{"compound": "hydroxylated (-111) face of monoclinic-phase HfO2 bearing 2.3 terminal and 2.3 bridging OH groups per square nanometer", "system": "O atom (in C3NiO3; bonded to C; one of 3 alike) of the adsorbed product of the step Ni(CO)4 → Ni(CO)3* + CO, coverage 0.76 per nm²", "method": "HSE06 ΔSCF on r²SCAN+rVV10 geometries", "remark": "its lab check passed, but had no case like this; the product may have lower forms; less sure, as electrons probably drifted into a level that the hole pulls down", "O 1s binding energy (referenced to the vacuum level of the adsorbate-free surface, calibrated to one measured line) [eV]": 538.78, "O 1s chemical shift referenced to the substrate's own O 1s line [eV]": 3.58}
{"compound": "hydroxylated hexagonal La2O3(0001), with 10.0 OH per nm²", "system": "surface O atom (bonded to 2 H and 2 La; donating 2 H bonds to O; 0.3 Å above the adsorbate-free surface's top heavy atom) beside reacted HBr (split into Br (on La) and H (on O)), coverage 0.83 per nm²", "method": "PBEsol ΔSCF on r²SCAN+rVV10 geometries", "remark": "its lab check passed, but had no case like this; one of several forms of this termination; the surface is metastable, as it has a lower form; other products may be lower; a little less sure, as it converged slowly", "O 1s binding energy (referenced to the vacuum level of the adsorbate-free surface, calibrated to one measured line) [eV]": 536.09}
{"compound": "bare w-ZnO(10-10)", "system": "O atom (in CHO2; bonded to C, and to Zn of the surface; one of 2 alike) of reacted HCOOH (split into CHO2 (on Zn) and H (on O)), coverage 0.75 per nm²", "method": "HSE06 ΔSCF on r²SCAN+rVV10 geometries", "remark": "other products may be lower", "O 1s binding energy (referenced to the vacuum level of the adsorbate-free surface, calibrated to one measured line) [eV]": 537.27, "O 1s chemical shift referenced to the substrate's own O 1s line [eV]": 1.90}
{"compound": "amorphous SiO2 with 4.1 OH groups/nm²", "system": "surface O atom (bonded to Si, and to Sb of the adsorbate; 0.4 Å below the adsorbate-free surface's top heavy atom; one of 2 alike) beside the adsorbed product of the step O-H* + O-SbCl2* → (O)2SbCl* + HCl (earlier: SbCl3 binds at O-H and loses Cl as HCl), coverage 0.69 per nm²", "method": "HSE06 ΔSCF on r²SCAN+rVV10 geometries", "remark": "its lab check passed, but had no case like this; one small patch, and a learned potential made the glass; the surface is metastable, as it has a lower form; the product may have lower forms; less sure, as electrons probably drifted into a level that the hole pulls down", "O 1s binding energy (referenced to the vacuum level of the adsorbate-free surface, calibrated to one measured line) [eV]": 537.40, "O 1s chemical shift referenced to the substrate's own O 1s line [eV]": -0.77}
{"compound": "TiN(111)/a-HfO2/TiN(111) MIM structure with 5.2 added oxygen atoms per nm²", "system": "O atom (bonded to 3 Hf at 2.03 to 2.11 Å; 3.6 Å into the amorphous HfO2 from the electrode's outer plane) in a stack", "method": "r²SCAN ΔSCF", "remark": "atoms' shifts narrowly missed their lab check; one small model of the interface; the stack has a lower, rebuilt form; the oxide's binding energies are probably too high", "Fermi-level-referenced O 1s binding energy (calibrated with one measured line) [eV]": 531.74}
{"compound": "Ru(0001)-(2×2) with 0.25 ML of O in hcp sites", "system": "O atom (bonded to C and Hf, and to Ru of the surface) of intact adsorbed Hf(MeCp)2Me(OMe), coverage 0.57 per nm²", "method": "r²SCAN ΔSCF on r²SCAN+rVV10 geometries", "remark": "its lab check passed, but had no case like this; at best metastable, as a reacted form is lower", "O 1s BE (vs. EF, one-point calibration to experiment) [eV]": 530.66}
{"compound": "dimerized (100) face of Si0.5Ge0.5, each dimer carrying OH on its silicon atom and H on its germanium atom, with the OH groups zigzagging from side to side along the row", "system": "O atom (bonded to 2 Si of the surface) of adsorbed atomic O, coverage 0.82 per nm²", "method": "HSE06 ΔSCF on r²SCAN+rVV10 geometries", "remark": "one random arrangement of the alloy; a bond of the surface opens", "O 1s binding energy (referenced to the vacuum level of the adsorbate-free surface, calibrated to one measured line) [eV]": 535.55}
{"compound": "bare (110)-oriented molybdenum surface", "system": "O atom (bonded to C and Hf, and to Mo of the surface) of intact adsorbed Hf(MeCp)2Me(OMe), coverage 0.65 per nm²", "method": "r²SCAN ΔSCF on r²SCAN+rVV10 geometries", "remark": "its lab check passed, but had no case like this; partly dissociated, with a bond stretched by over 18%; at best metastable, as a reacted form is lower", "O 1s BE (vs. EF, one-point calibration to experiment) [eV]": 532.14}
{"compound": "amorphous Al2O3 with 7.2 F per nm²", "system": "O atom (bonded to H and C; donating an H bond to O) of intact adsorbed hexafluoroacetylacetone (enol), coverage 0.90 per nm²", "method": "HSE06 ΔSCF on r²SCAN+rVV10 geometries", "remark": "its lab check passed, but had no case like this; one small patch, and a learned potential made the glass; the surface is metastable, as it has a lower form", "O 1s binding energy (referenced to the vacuum level of the adsorbate-free surface, calibrated to one measured line) [eV]": 540.60, "O 1s chemical shift referenced to the substrate's own O 1s line [eV]": 2.88}
{"compound": "anatase TiO2(001) hydroxylated to 4.7 terminal OH groups/nm²", "system": "surface O atom (bonded to 2 Ti, and to Hf of the adsorbate; 1.4 Å below the adsorbate-free surface's top heavy atom; one of 2 alike) beside intact adsorbed HfF4, coverage 0.78 per nm²", "method": "r²SCAN ΔSCF on r²SCAN+rVV10 geometries", "remark": "its lab check passed, but had no case like this; the real surface's full reconstruction is left out", "O 1s binding energy (referenced to the vacuum level of the adsorbate-free surface, calibrated to one measured line) [eV]": 535.50, "O 1s chemical shift referenced to the substrate's own O 1s line [eV]": -0.15, "initial-state contribution to the O 1s core-level shift relative to the substrate peak [eV]": -0.51, "final-state (screening) contribution to the O 1s binding energy shift from the substrate line [eV]": 0.36}
{"compound": "hydroxylated (111)-oriented slab of bixbyite In2O3 with 3.4 bridged OH groups per nm²", "system": "O atom (in HO2; bonded to H and O, and to In of the surface) of the adsorbed product of the step OH* + H2O2 → OOH* + H2O, coverage 0.56 per nm²", "method": "PBEsol ΔSCF on r²SCAN+rVV10 geometries", "remark": "the product may have lower forms; less sure, as electrons probably drifted into a level that the hole pulls down", "O 1s binding energy (referenced to the vacuum level of the adsorbate-free surface, calibrated to one measured line) [eV]": 538.21, "O 1s chemical shift referenced to the substrate's own O 1s line [eV]": 4.15}
{"compound": "clean rutile SnO2(110)", "system": "O atom (in CHO2; bonded to C, and to Sn of the surface; one of 2 alike) of reacted HCOOH (split into CHO2 (on Sn) and H (on O)), coverage 0.78 per nm²", "method": "r²SCAN ΔSCF on r²SCAN+rVV10 geometries", "remark": "its lab check passed, but had no case like this; other products may be lower", "O 1s binding energy (referenced to the vacuum level of the adsorbate-free surface, calibrated to one measured line) [eV]": 538.90, "O 1s chemical shift referenced to the substrate's own O 1s line [eV]": 1.97, "initial-state contribution to the O 1s core-level shift relative to the substrate peak [eV]": 0.82, "final-state (screening) contribution to the O 1s binding energy shift from the substrate line [eV]": 1.15}